Simulation summary

ωB97X-D3(BJ) gives gaseous TeO2(OH)2 (name: dihydroxodioxotellurium) a Hirshfeld charge on the Te atom of 0.91 e, a Hirshfeld charge on each lone O on the central Te of -0.39 e and a Hirshfeld charge on each hydroxo ligand of -0.07 e.
r2SCAN meta-GGA gives a Ga atom (bonded to 4 O; 2.89 Å from the defect) at an O vacancy holding two H (charge 0; as two H on metals; the missing O was bonded to 1 In and 2 Ga; nearest metals Ga at 1.8 Å, In at 2.2 Å, Ga at 2.5 Å, Ga at 2.9 Å and Ga at 3.5 Å) in amorphous In-Ga mixed oxide with a molar In-to-Ga ratio of 3:1 (remark: such values missed their lab check; a learned potential made the glass) a quadrupole coupling C_Q of ⁷¹Ga of 11.1 MHz and a field-gradient asymmetry η of 0.76.
r2SCAN+rVV10 gives the etch step (*NH)(*O)2SiF + H2O(g) → (*NH)(*O)SiF(OH) + *OH (H2O breaking the Si-O back bond; NH in place of one of the site's O neighbours) on (101) surface of α-cristobalite SiO$_{2}$ with a single-silanol density of 4.9 nm⁻² (1.63 nm² cell) (remark: charges from the smooth valence density) a total Bader charge of the atoms that came from the gas (at the transition state) of -0.06 e and a total Bader charge of the atoms that came from the gas (with the products adsorbed) of -0.10 e.
B2GP-PLYP-D3(BJ)//ωB97X-D3(BJ) gives the gas-phase dissociative electron attachment e⁻ + InMe(OMe) → InMe⁻ + OCH3 (remark: not checked against measurements) a thermochemical threshold energy at 0 K of 1.74 eV.